Calculated properties

HSE06-D3(BJ)//r2SCAN+rVV10 predicts that the reaction O-H* + (O)2HfCl2* → (O)3HfCl* + HCl (later ligand exchange; following O-H* + HfCl4 → O-HfCl3* + HCl and then O-H* + O-HfCl3* → (O)2HfCl2* + HCl; the grafted Hf is bonded to two O and two OH of the surface) on hydroxylated α-Al2O3(0001) surface (15.3 bridging OH nm⁻²) (1.37 nm² supercell) (remark: not checked against measurements) has a reaction energy with products at infinite separation of 1.31 eV, a reaction energy to separated products at the most favorable site found of 1.23 eV, an energy change of reaction up to the adsorbed products of 0.97 eV and a product desorption energy of 0.33 eV.
RPBE//rev-vdW-DF2 gives the surface reaction TiCl* → Ti* + Cl* on the N/Ti-terminated TiN(100) surface (remark: this method puts whole depositions too far uphill) a ΔE_rxn (species adsorbed separately) of 1.09 eV.
rev-vdW-DF2//r2SCAN+rVV10 predicts that the reaction O-H* + HfCl4 → O-HfCl3* + HCl at a full inhibitor layer of bis(dimethylamino)dimethylsilane (bound by SiMe2(NMe2)2 + H* → SiC4H12N* + C2H7N; 2.0 per nm²) on amorphous TiO2 surface bearing 4.1 OH groups per nm² (surface cell area 1.46 nm²) (remark: not checked against measurements; one patch of a glass that a learned potential made; the separated products may be too high) has an overall energy change of reaction from isolated reactants to isolated products of -0.05 eV.
r2SCAN+rVV10//rev-vdW-DF2 predicts that CH3C(O)CHCCH(ads) → CH2C(O)CHCCH(ads) + H(ads) on IrAl(110) with mixed Al/Ir termination (remark: not checked against measurements) has a ΔE_rxn (species adsorbed separately) of -0.18 eV.
RPBE//rev-vdW-DF2 predicts that the reaction Rh(cod)* → Rh(cyclo[CH2CH2CHCHCH2CHCHCH])* + H* on Rh(211) (cod: 1,5-cyclooctadiene) (remark: this method puts whole depositions too far uphill) has a ΔE_rxn (species adsorbed separately) of -0.01 eV.
rev-vdW-DF2//r2SCAN+rVV10 gives the reaction O-H* + hexyne → O-(hexyne·H)* (hexyne = 3-hexyne) on OH-covered wurtzite CoO(0001) (5.7 bridging OH/nm²) as a model for the native oxide on Co (surface cell area 1.40 nm²) (remark: not checked against measurements; this method nearly closes the oxide's gap) an annealed-surface reaction energy, separated reactants to adsorbed products of -1.84 eV.
RPBE//rev-vdW-DF2 gives the bond-breaking step SiH4* → SiH3* + H* on fluorine-precovered molybdenum (110), 7.1 F nm⁻² (supercell area of 1.12 nm²) (remark: not checked against measurements; the layer rearranges into a higher form than its reference, and a lower one may exist; an adsorbed state may be short-lived; it may split as it lands) a ΔE_rxn (species adsorbed separately) of -0.29 eV.
rev-vdW-DF2 predicts that SiHF3(ads) → SiHF2(ads) + F(ads) on hexagonal MoSi2(10-11) (Si termination) (remark: not checked against measurements; the surface itself rearranges; a pose with a barely broken bond is lower) has a ΔE_rxn (species adsorbed separately) of -0.13 eV.